DFT results

At the r2SCAN+rVV10 with HSE06 band edges level, a GaN(0001)A [P6₃mc]/HfS₂(0001) [P-3m1] heterostructure shows a valence-band edge of GaN above that of HfS₂ of -1.41 eV and a conduction-band edge of GaN above that of HfS₂ of -0.0613 eV. According to r2SCAN+rVV10 with HSE06 band edges, a MoS₂(0001) [P6₃/mmc]/Bi₂Al₄O₉(010) [Pbam] heterostructure has a valence-band edge of MoS₂ above that of Bi₂Al₄O₉ of 0.761 eV and a conduction-band edge of MoS₂ above that of Bi₂Al₄O₉ of -1.65 eV. According to r2SCAN+rVV10 with HSE06 band edges, Pnnm FeP2(010) on Fddd RuAl2(111), fit 3 has a valence-band edge of FeP₂ above that of RuAl₂ of -1.43 eV and a conduction-band edge of FeP₂ above that of RuAl₂ of -0.408 eV. According to r2SCAN+rVV10 with HSE06 band edges, an InSe(0001) [R3m]/Ag₂BaSnS₄(010) [I222] heterostructure has a valence-band edge of InSe above that of Ag₂BaSnS₄ of -0.431 eV and a conduction-band edge of InSe above that of Ag₂BaSnS₄ of -0.627 eV. According to r2SCAN+rVV10 with HSE06 band edges, an AlSb(110) [F-43m]/LiI(100) [Fm-3m] heterostructure has a valence-band edge of AlSb above that of LiI of 2.62 eV and a conduction-band edge of AlSb above that of LiI of -0.791 eV. At the r2SCAN+rVV10 with HSE06 band edges level, R-3m RbDyO2(0001) on R3m InSe(0001) (remark: 4f levels left out) shows a valence-band edge of RbDyO₂ above that of InSe of 0.778 eV and a conduction-band edge of RbDyO₂ above that of InSe of 4.69 eV. According to r2SCAN+rVV10 with HSE06 band edges, a Sb₂Se₃(100) [Pnma]/PbI₂(0001) [P6₃mc] [4H polytype] heterostructure has a valence-band edge of Sb₂Se₃ above that of PbI₂ of 1.07 eV and a conduction-band edge of Sb₂Se₃ above that of PbI₂ of 0.208 eV. According to r2SCAN+rVV10 with HSE06 band edges, a CdTe(110) [F-43m]/AlGaAs₂(112) [P-4m2] [zincblende (110)] heterostructure has a valence-band edge of CdTe above that of AlGaAs₂ of -0.193 eV and a conduction-band edge of CdTe above that of AlGaAs₂ of -0.651 eV. At the r2SCAN+rVV10 with HSE06 band edges level, a BaTiO₃(11-20) [R3m]/CdS(110) [F-43m] heterostructure shows a valence-band edge of BaTiO₃ above that of CdS of -1.11 eV and a conduction-band edge of BaTiO₃ above that of CdS of 0.443 eV. At the r2SCAN+rVV10 with HSE06 band edges level, a BaNiF₆(11-20) [R-3m]/CuRhO₂(01-12) [R-3m] heterostructure shows a valence-band edge of BaNiF₆ above that of CuRhO₂ of -2.65 eV and a conduction-band edge of BaNiF₆ above that of CuRhO₂ of -0.958 eV. According to r2SCAN+rVV10 with HSE06 band edges, a TlErS₂(0001) [R-3m]/PbTiO₃(100) [P4mm] heterostructure (remark: 4f levels left out) has a valence-band edge of TlErS₂ above that of PbTiO₃ of 1.59 eV and a conduction-band edge of TlErS₂ above that of PbTiO₃ of 0.547 eV. According to r2SCAN+rVV10 with HSE06 band edges, Pm-3m PbTiO3(110) on Ia-3 La2O3(110) has a valence-band edge of PbTiO₃ above that of La₂O₃ of 0.435 eV and a conduction-band edge of PbTiO₃ above that of La₂O₃ of -1.77 eV. According to r2SCAN+rVV10 with HSE06 band edges, an InGaZnO₄(11-20) [R3m]/ZnPtF₆(01-12) [R-3] heterostructure has a valence-band edge of InGaZnO₄ above that of ZnPtF₆ of 1.32 eV and a conduction-band edge of InGaZnO₄ above that of ZnPtF₆ of 0.0405 eV. According to r2SCAN+rVV10 with HSE06 band edges, P63/mmc CuScO2(10-10) on I4/mmm Bi2O2Se(112), fit 2 has a valence-band edge of CuScO₂ above that of Bi₂O₂Se of -0.560 eV and a conduction-band edge of CuScO₂ above that of Bi₂O₂Se of 2.14 eV. At the r2SCAN+rVV10 with HSE06 band edges level, a Cs₂PtCl₆(100) [Fm-3m]/AgInSe₂(110) [I-42d] heterostructure, coincidence cell 2 shows a valence-band edge of Cs₂PtCl₆ above that of AgInSe₂ of -1.59 eV and a conduction-band edge of Cs₂PtCl₆ above that of AgInSe₂ of 0.678 eV. According to r2SCAN+rVV10 with HSE06 band edges, a CaCO₃(10-14) [R-3c]/InOF(100) [Fddd] heterostructure has a valence-band edge of CaCO₃ above that of InOF of 1.31 eV and a conduction-band edge of CaCO₃ above that of InOF of 5.30 eV.